Calculated properties

InGaZnO$_4$ in the amorphous phase, O atom (neighbours Zn at 1.94 Å (which has 4 O), Zn at 2.04 Å (4 O), In at 2.16 Å (5 O), In at 2.17 Å (6 O); 3.98 Å from the defect) at an O vacancy (charge 0; the missing O was bonded to 1 In, 1 Ga and 1 Zn; nearest metals Zn at 1.6 Å, Ga at 1.9 Å, In at 1.9 Å, Ga at 2.6 Å and Ga at 3.0 Å), broadened by 1 eV, energy scale aligned to the experimental peak of ZnO; r²SCAN with half a core hole (remark: such values missed their lab check; a learned potential made the glass); O K-edge absorption threshold (taken at a cross-section of 0.25 Mb): 531.53 eV; normalized first moment of the O K-edge XAS spectrum over 528–548 eV: 538.90 eV; oxygen K-edge absorption peak energy (1st of 3 peaks): 533.9 eV; O K-edge NEXAFS peak energy (2nd peak out of 3): 538.4 eV; O K-edge XAS peak energy E$_{peak}$ (3rd of 3): 542.0 eV